First-principles data

LiCaN₂ [#194] / DFT (PBE) / ΔEf -0.45 eV atom⁻¹
TlAu₂(CN)₃ [#160] / DFT (r2SCAN) / ΔEf 0.30 eV atom⁻¹
ZnSe₂ [#113] / r²SCAN+D4 / ΔEf -0.46 eV atom⁻¹
MgP4 [P21/c] / DFT (PBE) / ΔEf -0.34 eV atom⁻¹
CaEu₂WO₆ [#12] / DFT (r2SCAN) / ΔEf -3.03 eV atom⁻¹
Rb₂PbO₃ [#62] / DFT (r2SCAN) / ΔEf -1.35 eV atom⁻¹
BaPbF6 [R-3] / DFT (r2SCAN) / ΔEf -2.96 eV atom⁻¹
Sr3Al2P4 [C2/c] / DFT (PBE) / ΔEf -1.02 eV atom⁻¹